Simulation summary

[DFT (r2SCAN)] RbTlNb2Mo2O12 (space group R3m): magnetization M = 0.0 μ_B/atom
[r²SCAN+rVV10] CoTe5 (space group P-3m1): magnetization M = 0.0 μ_B/atom
[r²SCANh] orthorhombic SrCuO2: magnetization M = 0.0 μ_B/atom
[DFT (r2SCAN)] CaLaSiI3 (space group P-3m1): magnetization M = 0.0 μ_B/atom
[r²SCAN+rVV10] thallium(I) hexafluorophosphate (space group P63/mmc): magnetization M = 0.0 μ_B/atom
[vdW-DF3-opt2] YTe3Se (space group P4/nmm): magnetization M = 0.0 μ_B/atom
[DFT (r2SCAN)] Sr3MgIrO6 (space group R-3c) (remark: the magnetic order is undecided): magnetization M = 0.1 μ_B/atom
[DFT (r2SCAN)] Cs2MgSnCl6 (space group Fm-3m): magnetization M = 0.0 μ_B/atom
[DFT (r2SCAN)] Y2BiTe (space group R-3m): magnetization M = 0.0 μ_B/atom
[DFT (r2SCAN)] PtHfO4 (space group Cmmm): magnetization M = 0.0 μ_B/atom
[DFT (r2SCAN)] SrCuBS4 (space group I-4): magnetization M = 0.0 μ_B/atom
[DFT (r2SCAN)] TaOsP (space group Pnma): magnetization M = 0.0 μ_B/atom